transition-state theory on r²SCAN+rVV10 run on clean (100) surface of TiN, reaction RuCp2 → C10H9Ru* + H* (by C-H scission, with the H going to the surface's N; RuCp2 = bis(cyclopentadienyl)ruthenium) at a full inhibitor layer of 3-hexyne (bound by hexyne → C6H9* + ½ H2; 2.8 per nm²), 1.78 nm² cell, gas at 10 Pa (remark: not checked against measurements; a spectator ligand has slipped on or left its metal; an unconfirmed saddle; its electronic state is in doubt; with estimated vibrations) finished: log10 of the prefactor of the reaction from the adsorbed state in s⁻¹ (250 °C) = 12.8, log10 of the rate constant of the reaction from the adsorbed state in s⁻¹ (250 °C) = -17.5
transition-state theory on r²SCAN+rVV10 run on Co(0001) (clean surface), reaction [C2H5O]* + Hf(NMe2)4 → NMe2* + [C2H5O]Hf(NMe2)3 (Hf(NMe2)4 = tetrakis(dimethylamido)hafnium) at a full inhibitor layer of ethanol (bound by EtOH → C2H5O* + ½ H2; 5.4 per nm²), less one molecule per cell,, 1.47 nm² cell, gas at 10 Pa (remark: not checked against measurements; an unconfirmed saddle; the reference layer relaxed to a lower form; with estimated vibrations) finished: log10 of the prefactor of the reaction from the adsorbed state in s⁻¹ (250 °C) = 9.9, log10 of the rate constant of the reaction from the adsorbed state in s⁻¹ (250 °C) = -3.3
transition-state theory on r²SCAN+rVV10 run on native copper oxide modeled as Cu2O(100) with 5.6 bridging OH nm⁻², reaction O-H* + Ru(C6H6)(chd) → O-Ru(C6H6)(chd·H)* (Ru(C6H6)(chd) = (benzene)(1,3-cyclohexadiene)ruthenium), 1.43 nm² cell, gas at 10 Pa (remark: this method missed its lab check on sticking probabilities; a lower path may exist; with estimated vibrations) finished: log10 of the prefactor of the reaction from the adsorbed state in s⁻¹ (250 °C) = 11.6, log10 of the rate constant of the reaction from the adsorbed state in s⁻¹ (250 °C) = -1.0
transition-state theory on r²SCAN+rVV10 run on amorphous SiO2 film surface with an areal OH density of 4.1/nm², reaction O-[C4H12NSi]* + HfI4 → O-HfI3* + [C4H12NSi]I at a full inhibitor layer of bis(dimethylamino)dimethylsilane (bound by SiMe2(NMe2)2 + H* → SiC4H12N* + C2H7N; 2.1 per nm²), less one molecule per cell,, 1.45 nm² cell, gas at 10 Pa (remark: not checked against measurements; one patch of a glass that a learned potential made; the reference layer relaxed to a lower form; the slab has a lower form; with estimated vibrations) finished: log10 of the prefactor of the reaction from the adsorbed state in s⁻¹ (250 °C) = 13.1, log10 of the rate constant of the reaction from the adsorbed state in s⁻¹ (250 °C) = -4.1
transition-state theory on r²SCAN+rVV10 run on bare Mo(110), reaction Ru(EtCp)2 → C14H17Ru* + H* (by C-H scission; Ru(EtCp)2 = bis(ethylcyclopentadienyl)ruthenium) at a full inhibitor layer of butylphosphonic acid (bound by BuPO3H2 → PC4H10O3* + ½ H2; 5.9 per nm²), 1.54 nm² cell, gas at 10 Pa (remark: not checked against measurements; a surface atom is drawn up, over an unknown barrier; an inhibitor lifts off the surface, over an unknown barrier; from a constrained structure, not a true saddle; includes a rearrangement of the surface; its electronic state is in doubt; the inhibitors move aside, over an unknown barrier; with estimated vibrations) finished: log10 of the prefactor of the reaction from the adsorbed state in s⁻¹ (250 °C) = 12.9, log10 of the rate constant of the reaction from the adsorbed state in s⁻¹ (250 °C) = -75.0
transition-state theory on r²SCAN+rVV10 run on Cu(111) (clean surface), reaction Ru(EtCp)2 → Ru(EtCp)* + EtCp* (Ru(EtCp)2 = bis(ethylcyclopentadienyl)ruthenium) at a full inhibitor layer of pyrrole (bound by pyrrole → C4H4N* + ½ H2; 4.0 per nm²), 1.48 nm² cell, gas at 10 Pa (remark: not checked against measurements; from a constrained structure, not a true saddle; the inhibitors move aside, over an unknown barrier; with estimated vibrations) finished: log10 of the prefactor of the reaction from the adsorbed state in s⁻¹ (250 °C) = 13.9, log10 of the rate constant of the reaction from the adsorbed state in s⁻¹ (250 °C) = -27.1
transition-state theory on r²SCAN+rVV10 run on amorphous HfO2 film surface with an areal OH density of 6.7/nm², reaction SiMe2(nBu)(NMe2) → SiMe2(nBu)* + NMe2* (SiMe2(nBu)(NMe2) = butyl(dimethylamino)dimethylsilane), 1.19 nm² cell, gas at 10 Pa (remark: this method missed its lab check on sticking probabilities; a lower path may exist; crowded by its periodic images; one patch of a glass that a learned potential made; with estimated vibrations) finished: log10 of the prefactor of the reaction from the adsorbed state in s⁻¹ (250 °C) = 11.9, log10 of the rate constant of the reaction from the adsorbed state in s⁻¹ (250 °C) = -4.8
transition-state theory on r²SCAN+rVV10 run on W(110) (clean surface), reaction [C5H4N]* + Hf(OtBu)4 → OtBu* + [C5H4N]Hf(OtBu)3* (Hf(OtBu)4 = tetrakis(tert-butoxo)hafnium) at a full inhibitor layer of pyridine (bound by pyridine → C5H4N* + ½ H2; 4.7 per nm²), 1.48 nm² cell, gas at 10 Pa (remark: not checked against measurements; from a constrained structure, not a true saddle; with estimated vibrations) finished: log10 of the prefactor of the reaction from the adsorbed state in s⁻¹ (250 °C) = 9.7, log10 of the rate constant of the reaction from the adsorbed state in s⁻¹ (250 °C) = -67.6
transition-state theory on r²SCAN+rVV10 run on H-passivated Si(100)-2×1 with each dimer atom bonded to one H, reaction AcOH → C2H4O2* (in which the surface's Si-Si bond parts; AcOH = acetic acid), 1.18 nm² cell, gas at 10 Pa (remark: this method missed its lab check on sticking probabilities; with estimated vibrations) finished: log10 of the prefactor of the reaction from the adsorbed state in s⁻¹ (250 °C) = 11.8, log10 of the rate constant of the reaction from the adsorbed state in s⁻¹ (250 °C) = -3.0
transition-state theory on r²SCAN+rVV10 run on clean C54-TiSi2(001), reaction [C4H7O]* + Hf(NMe2)4 → NMe2* + [C4H7O]Hf(NMe2)3* (Hf(NMe2)4 = tetrakis(dimethylamido)hafnium) at a full inhibitor layer of butanal (bound by butanal → C4H7O* + H*; 3.8 per nm²), 1.57 nm² cell, gas at 10 Pa (remark: not checked against measurements; from a constrained structure, not a true saddle; the slab has a lower form; with estimated vibrations) finished: log10 of the prefactor of the reaction from the adsorbed state in s⁻¹ (250 °C) = 8.1, log10 of the rate constant of the reaction from the adsorbed state in s⁻¹ (250 °C) = -7.2
transition-state theory on r²SCAN+rVV10 run on Ru(0001) (clean surface), reaction Ru(tmm)(CO)3 → Ru(tmm)(CO)2* + CO* (Ru(tmm)(CO)3 = tricarbonyl(trimethylenemethane)ruthenium) at a full inhibitor layer of 1,3-dimethylimidazol-2-ylidene (bound by IMe → C5H7N2* + ½ H2; 3.8 per nm²), 1.57 nm² cell, gas at 10 Pa (remark: not checked against measurements; from a constrained structure, not a true saddle; with estimated vibrations) finished: log10 of the prefactor of the reaction from the adsorbed state in s⁻¹ (250 °C) = 12.5, log10 of the rate constant of the reaction from the adsorbed state in s⁻¹ (250 °C) = -26.1
transition-state theory on r²SCAN+rVV10 run on amorphous TiO2 film surface with an areal OH density of 4.1/nm², reaction BuPO3H2 → O2P(OH)Bu* + H* (by O-H scission; BuPO3H2 = butylphosphonic acid), 1.46 nm² cell, gas at 10 Pa (remark: this method missed its lab check on sticking probabilities; one patch of a glass that a learned potential made) finished: log10 of the prefactor of the reaction from the adsorbed state in s⁻¹ (250 °C) = 12.8, log10 of the rate constant of the reaction from the adsorbed state in s⁻¹ (250 °C) = 10.5
transition-state theory on r²SCAN+rVV10 run on amorphous Ta2O5 film surface with an areal OH density of 4.7/nm², reaction [C2H3O2]H* + Ru(EtCp)2 → [C2H3O2]Ru(EtCp)* + EtCpH (Ru(EtCp)2 = bis(ethylcyclopentadienyl)ruthenium) at a full inhibitor layer of acetic acid (bound by AcOH + OH* → C2H3O2* + H2O; 3.9 per nm²), less one molecule per cell,, 1.27 nm² cell, gas at 10 Pa (remark: not checked against measurements; from a constrained structure, not a true saddle; one patch of a glass that a learned potential made; the slab has a lower form; with estimated vibrations) finished: log10 of the prefactor of the reaction from the adsorbed state in s⁻¹ (250 °C) = 12.0, log10 of the rate constant of the reaction from the adsorbed state in s⁻¹ (250 °C) = -10.2
transition-state theory on r²SCAN+rVV10 run on amorphous Si3N4 with 4.3 NH2 and 4.3 NH per nm², reaction [C5H7O2]* + Ru(EtCp)(NC4H4) → EtCp* + [C5H7O2]Ru(NC4H4) (Ru(EtCp)(NC4H4) = (ethylcyclopentadienyl)(pyrrolyl)ruthenium) at a full inhibitor layer of acetylacetone (enol) (bound by Hacac + NH2* → C5H7O2* + NH3; 3.4 per nm²), less one molecule per cell,, 1.16 nm² cell, gas at 10 Pa (remark: not checked against measurements; from a constrained structure, not a true saddle; its edge-sharing tetrahedra may be unusually reactive; one patch of a glass that a learned potential made; the slab has a lower form; with estimated vibrations) finished: log10 of the prefactor of the reaction from the adsorbed state in s⁻¹ (250 °C) = 12.2, log10 of the rate constant of the reaction from the adsorbed state in s⁻¹ (250 °C) = -48.8
transition-state theory on r²SCAN+rVV10 run on amorphous Al2O3 film surface with an areal OH density of 7.2/nm², reaction O-H* + Ru(tmm)(CO)3 → O-Ru(CO)3(tmm·H)* (Ru(tmm)(CO)3 = tricarbonyl(trimethylenemethane)ruthenium) at a full inhibitor layer of acetic acid (bound by AcOH + OH* → C2H3O2* + H2O; 5.4 per nm²), less one molecule per cell,, 1.11 nm² cell, gas at 10 Pa (remark: not checked against measurements; one patch of a glass that a learned potential made; the reference layer relaxed to a lower form; the slab has a lower form; with estimated vibrations) finished: log10 of the prefactor of the reaction from the adsorbed state in s⁻¹ (250 °C) = 12.0, log10 of the rate constant of the reaction from the adsorbed state in s⁻¹ (250 °C) = -5.5